Simulation summary

PBEsol+SOC run on SnGaMn(001) surface [#139], d_slab = 6.1 Å finished: total magnetic moment per atom = 1.02 μB per atom
BLYP run on Au₂MnMg(110) surface [#123], d_slab = 9.1 Å finished: total magnetic moment per atom = 1.02 μB per atom
DFT (r2SCAN) run on Ru₂NpSi₂ [#139] finished: total magnetic moment per atom = 0.74 μB per atom
rVV10 run on CdV₂Br₆ [#12] (remark: not the ground state) finished: total magnetic moment per atom = 0.67 μB per atom
DFT (r2SCAN) run on uranium monosilicide [#62] finished: total magnetic moment per atom = 1.01 μB per atom
HSEsol run on CrTiCl₆, two-dimensional (2D) nanosheet finished: total magnetic moment per atom = 0.50 μB per atom
DFT (r2SCAN) run on Co₃Si(101) surface [#140], d_slab = 8.0 Å finished: total magnetic moment per atom = 1.10 μB per atom
DFT-PBEsol run on CoKCl₃, (101̄0)-oriented film, thickness t ≈ 12 Å (ordered-cell indices), Rb substitution at the outermost K sites finished: total magnetic moment per atom = 0.60 μB per atom
hybrid DFT (HSE06) run on PtCo₂Ir [#166] finished: total magnetic moment per atom = 1.01 μB per atom
hybrid DFT (HSE06) run on Ni₂PtCo₂, (001)-oriented film, t_film ≈ 8 Å, surface ∥ parent {110}_tet, Pd replacing the outermost Co finished: total magnetic moment per atom = 0.98 μB per atom
optPBE-vdW run on Cu₅NiPt₄(100) surface [#12], d_slab = 13.0 Å finished: total magnetic moment per atom = 0.12 μB per atom
DFT (r2SCAN) run on V₃Se₄(010) surface [#12], d_slab = 6.7 Å (remark: not the ground state; doubtful: this method may have relaxed the cell to another structure than the given one) finished: total magnetic moment per atom = 1.00 μB per atom
DFT (r2SCAN) run on RhMn₃, (111)-oriented film, ≈8 Å thick, Mn → Fe substitution at the outermost Mn sites (remark: doubtful: the cells may be in different spin or electronic states, so their differences needn't come from the stated change) finished: total magnetic moment per atom = 2.38 μB per atom
r2SCAN+rVV10 run on Pt₄NiRh₃Ag [#42] finished: total magnetic moment per atom = 0.61 μB per atom
r2SCAN+rVV10 run on Ta3Nb2Fe [Cmmm] finished: total magnetic moment per atom = 0.08 μB per atom
DFT-PBEsol run on Heusler-type trimanganese silicide(110) surface, d_slab = 7.9 Å finished: total magnetic moment per atom = 0.86 μB per atom
DFT (r2SCAN) run on GdBaO₃(101̄0) surface [#167], d_slab = 7.1 Å finished: total magnetic moment per atom = 1.20 μB per atom
DFT-PBEsol run on AlIrMo, (001)-oriented film, ~11 Å thick ({10-10} of the parent hexagonal lattice), outermost Al replaced by Ru finished: total magnetic moment per atom = 0.10 μB per atom
WC run on CoVSrP₂ [#119] finished: total magnetic moment per atom = 0.13 μB per atom
DFT-PBEsol run on CoCsF₃ [#194] finished: total magnetic moment per atom = 0.60 μB per atom
HSE12 run on BaFeRhAs2 [I-4m2], (100) surface, 6.0 Å film finished: total magnetic moment per atom = 0.52 μB per atom
DFT-PBEsol run on Cr₂TiO₆ [#162] finished: total magnetic moment per atom = 0.44 μB per atom
r2SCAN+rVV10 run on Sc2Mn3Cd4 [Fmmm] finished: total magnetic moment per atom = 1.15 μB per atom
optPBE-vdW run on SnRuLi₂O₆ [#34] finished: total magnetic moment per atom = 0.20 μB per atom